Simulation summary

A neutral Cd vacancy (site 3 of 3) in MgCd3Zn2O6 in Pm (24-atom cell) was studied in DFT-r2SCAN, where its net spin magnetisation per cell equals 2 μB and its maximum site-projected spin moment equals 0.615 μB.
Within DFT-HSE06, the neutral iron vacancy in FeCo3PtNi3 in R-3m (cell size N_atoms = 32) (remark: doubtful) is found to have a net spin magnetisation per cell of 44.43 μB.
Within DFT-HSE06, a neutral Te-on-Fe antisite in RbFe2Te3 in Cmcm (24-atom cell) is found to have a net spin magnetisation per cell of 2 μB and a maximum site-projected spin moment of 3.391 μB.
Within SOGGA11, a neutral C vacancy in KBC4N4 in I41/a (40-atom cell) is found to have a net spin magnetisation per cell of 2 μB and a maximum site-projected spin moment of 1.271 μB.
Within r²SCAN+D3(BJ)-ATM, the neutral niobium vacancy in NaBa3NbO6 in R-3c (cell size N_atoms = 44) is found to have a net spin magnetisation per cell of 5 μB and a maximum site-projected spin moment of 0.765 μB.
Within SCAN+rVV10, nitrogen incorporated on the oxygen sublattice (next to 1 W) in hexagonal tungsten trioxide in P6_3/mcm (on 1 of 18 sublattice sites) is found to have a net spin magnetisation per cell of 1 μB and a maximum site-projected spin moment of 0.533 μB.
Within DD-RSH-CAM, a neutral Rb vacancy in Rb2CaMgSb2 in P-4m2 (24-atom cell) (remark: doubtful) is found to have a net spin magnetisation per cell of 0.500 μB and a maximum site-projected spin moment of 0.050 μB.
A neutral Y vacancy in YScGa2N4 in P2/m (32-atom cell) was studied in DFT-PBEsol (remark: doubtful: the moment doesn't fit the electron count, so bands are partly filled on this k-mesh), where its net spin magnetisation per cell equals 2.562 μB and its maximum site-projected spin moment equals 0.241 μB.
Within DFT-r2SCAN, indium incorporated on the mercury sublattice in Mg3HgTe4 in P-43m (on 1 of 4 sublattice sites) (remark: doubtful) is found to have a net spin magnetisation per cell of 0.482 μB and a maximum site-projected spin moment of 0.109 μB.
Rhodium incorporated on the silver sublattice in silver indium telluride in I-42d (on 1 of 10 sublattice sites) was studied in r²SCAN+D3(BJ), where its net spin magnetisation per cell equals 2 μB and its maximum site-projected spin moment equals 1.091 μB.
Within DFT-r2SCAN, chlorine incorporated on the oxygen sublattice (site 2 of 3) in Cs2LiMnO4 in Cmc2_1 (on 1 of 16 sublattice sites) is found to have a net spin magnetisation per cell of 9 μB and a maximum site-projected spin moment of 2.340 μB.
The neutral magnesium vacancy (next to 1 As and 3 P) in CaMg2PAs in P3m1 (cell size N_atoms = 30) was studied in DFT-PBEsol (remark: doubtful), where its net spin magnetisation per cell equals 0.290 μB and its maximum site-projected spin moment equals 0.023 μB.
The neutral aluminum vacancy in In5AlP5Sb in P3m1 (cell size N_atoms = 48) was studied in mBEEF (remark: doubtful: the moment doesn't fit the electron count, so bands are partly filled on this k-mesh), where its net spin magnetisation per cell equals 1.445 μB and its maximum site-projected spin moment equals 0.282 μB.
Nitrogen incorporated on the oxygen sublattice (site 1 of 3) in silica in I4_1/amd (6.25% N-doped) was studied in DFT (LDA), where its net spin magnetisation per cell equals 1 μB and its maximum site-projected spin moment equals 0.522 μB.
The neutral zirconium vacancy in ZrTaCo4 in F-43m (cell size N_atoms = 24) was studied in DFT-r2SCAN (remark: doubtful), where its net spin magnetisation per cell equals 20.04 μB.
Within DFT-r2SCAN, the neutral arsenic vacancy (site 4 of 4) in Ga2Al2PAs3 in Cm (cell size N_atoms = 32) (remark: doubtful) is found to have a net spin magnetisation per cell of 0.333 μB and a maximum site-projected spin moment of 0.045 μB.
Within DFT-PBEsol, germanium incorporated on the molybdenum sublattice in zinc molybdate in P2/c (on 1 of 4 sublattice sites) is found to have a net spin magnetisation per cell of 2 μB and a maximum site-projected spin moment of 0.431 μB.
Within DFT-r2SCAN, magnesium incorporated on the vanadium sublattice in barium orthovanadate in R-3m (on 1 of 4 sublattice sites) is found to have a net spin magnetisation per cell of 3 μB and a maximum site-projected spin moment of 0.792 μB.
Within WC, silicon incorporated on the sulfur sublattice in 1T-hafnium disulfide (on 1 of 18 sublattice sites) (remark: doubtful: the moment doesn't fit the electron count, so bands are partly filled on this k-mesh) is found to have a net spin magnetisation per cell of 0.500 μB and a maximum site-projected spin moment of 0.089 μB.
Within DFT-r2SCAN, Li substituting for Cu (site 2 of 2) in BaCu3O4 in Cmmm (1 in 12) (remark: doubtful: the moment doesn't fit the electron count, so bands are partly filled on this k-mesh) is found to have a net spin magnetisation per cell of 2.652 μB and a maximum site-projected spin moment of 0.547 μB.
The neutral nitrogen vacancy in K4RuN6O12 in R-3 (cell size N_atoms = 46) was studied in DFT-r2SCAN, where its net spin magnetisation per cell equals 1 μB and its maximum site-projected spin moment equals 0.335 μB.
Within MS0, copper incorporated on the tellurium sublattice in paratellurite (tellurium dioxide) (on 1 of 16 sublattice sites) is found to have a net spin magnetisation per cell of 1 μB and a maximum site-projected spin moment of 0.154 μB.
Within WC, bismuth incorporated on the germanium sublattice in calcium metagermanate perovskite in Pnma (on 1 of 8 sublattice sites) is found to have a net spin magnetisation per cell of 0.988 μB and a maximum site-projected spin moment of 0.165 μB.
Within vdW-DF-C09, zinc incorporated on the copper sublattice in HCuOF in P2_1/c (on 1 of 8 sublattice sites) is found to have a net spin magnetisation per cell of 1 μB and a maximum site-projected spin moment of 0.579 μB.
Co substituting for Al (site 3 of 3) in Al4CO4 in Cmc21 (1 in 16) was studied in DFT-r2SCAN, where its net spin magnetisation per cell equals 4 μB and its maximum site-projected spin moment equals 2.737 μB.
Within r²SCAN+rVV10, iron incorporated on the gallium sublattice (site 2 of 3) in In3Ga3AlAs7 in Cm (on 1 of 9 sublattice sites) is found to have a net spin magnetisation per cell of 5 μB and a maximum site-projected spin moment of 3.587 μB.
Zn substituting for Mo in ZrMo2O8 in P-3m1 (25% Zn) was studied in r²SCAN+rVV10, where its net spin magnetisation per cell equals 4 μB and its maximum site-projected spin moment equals 1.478 μB.
Magnesium incorporated on the tin sublattice in stannite silver zinc tin sulfide (on 1 of 4 sublattice sites) was studied in DFT-r2SCAN (remark: doubtful: the moment doesn't fit the electron count, so bands are partly filled on this k-mesh), where its net spin magnetisation per cell equals 0.673 μB and its maximum site-projected spin moment equals 0.055 μB.
Within DFT-r2SCAN, bromine incorporated on the tellurium sublattice (6-fold site) in AgTeO3 in P2_1/m (on 1 of 8 sublattice sites) is found to have a net spin magnetisation per cell of 1 μB and a maximum site-projected spin moment of 0.360 μB.
Chromium incorporated on the silicon sublattice (site 1 of 2) in hexagonal diplatinum silicide (16.7% Cr-doped) was studied in DFT-HSE06 (remark: doubtful: this method may have relaxed the cell to another structure than the given one), where its net spin magnetisation per cell equals 2.979 μB and its maximum site-projected spin moment equals 3.069 μB.
Within DFT-r2SCAN, the neutral fluorine vacancy in NaSnGaF6 in P312 (cell size N_atoms = 27) is found to have a net spin magnetisation per cell of 1 μB and a maximum site-projected spin moment of 0.173 μB.
Within PBEsol+SOC, mercury incorporated on the thallium sublattice in Tl3NbS4 in I-43m (8.33% Hg-doped) is found to have a net spin magnetisation per cell of 0.996 μB, a maximum site-projected spin moment of 0.271 μB and a largest magnitude of the atomic orbital moment μL of 0.001 μB.